## Hf3Ni2Ge3 [Cmcm], Zr substituting for Hf (9-fold site), 16.7% Zr
TM results
density of states within about 0.4 eV of the Fermi level: 0.544 states/eV per atom

## Fe5Ag2Pt2Ni [Pmm2]
PBEsol results
magnetic moment: 1.53 μB/atom